Within RPBE, a single Cu adatom on Co(0001) with 0.25 ML Bi substituted into the top layer (remark: the adatom is metastable, as it's lower once it enters or rearranges the surface; the added element's arrangement is assumed) is found to have a d_min(adatom–Co) at the lowest-energy adsorption site of 2.49 angstrom, a height above the topmost atom of the clean surface at the most stable adsorption site of 0.77 angstrom, a Bader charge at the most stable site of -0.03 e and a Hirshfeld spin moment (absolute value) of the adsorbed atom at its global-minimum adsorption site of 0.05 μB.